Computed values

compound	symmetry	system	method	remark	result
trigonal Ti2Ni3Si4	P-3m1	-	HSE	-	density of states within about 0.2 eV of the Fermi level 0.318 states/eV per atom
rhombohedral Ta2RuNiSi2	R3m	neutral silicon antisite on the nickel site, supercell of 24 atoms	r²SCAN	-	mean outward shift of the defect site's first shell of neighbours 0.069 Å; largest shift of a host atom 0.125 Å
monoclinic Sc2ZrTi3Nb2C8	C2/m	-	r²SCAN	-	energy of formation -0.87 eV per atom
cubic HgTl	Pm-3m	-	HSE03+SOC	-	density of states within about 0.2 eV of the Fermi level 0.529 states/eV per atom; mean Fermi velocity 10.73 10⁵ m/s
triclinic In4Al7GeP12	P1	two dopants in close proximity	r²SCAN+D3(BJ)-ATM	doubtful: the reference from which the result counts may be unsound	interaction energy of the pair (negative for attraction) -0.320 eV
cubic antiperovskite Sr3SnO	-	lutetium replacing strontium, site fraction 1/24	GGA-PBEsol	-	calculated gap between filled and empty levels 0.000 eV
A15 V3Au	Pm-3n	Pd substituting for Au, 1 in 8	r²SCAN+D3(BJ)-ATM	-	substitution energy -0.74 eV
orthorhombic Pd3In2As	Cmc21	-	SevenNet-l3i5 (machine-learned potential)	-	volume 19.3 Å³ per atom
BaPtTe	P63/mmc	(11-20) surface, 9.2 Å film	WC	-	work function 3.02 eV
CrAs2	C2/m	(100) surface, 3.8 Å film	GGA-PBEsol	-	work function 4.56 eV
tetragonal NpPd2Ge2(100) slab	I4/mmm	4.1 Å thick film	HISS	doubtful: the result may have an error that comes from the set-up or the analysis	largest spin moment on one atom 3.826 μB
rhombohedral PdSnSe2	R-3m	-	r²SCAN+SOC	-	volume 21.4 Å³ per atom
tetragonal CoPd3	I4/mmm	platinum replacing palladium (site 2 of 2), site fraction 1/24	GGA-PBEsol	-	density of states within about 0.4 eV of the Fermi level 1.291 states/eV per atom; spin polarisation near the Fermi level -49.49 %; net spin moment of the cell 22.97 μB; largest spin moment on one atom 2.084 μB
CsSnGaF6	P1	neutral F interstitial, 27-atom cell, from the pure elements	HSE	doubtful: it includes the strain energy of another functional's geometry	defect formation energy -1.78 eV
Tl3FeCl5	Fmmm	Cd substituting for Tl (9-fold site), 1 in 12	HSE	-	calculated gap between filled and empty levels 1.042 eV; net spin moment of the cell 15 μB; largest spin moment on one atom 3.557 μB
orthorhombic HfO2 (hafnium dioxide)	Pbcn	-	GGA-PBEsol	-	mean electron mass 0.95 electron masses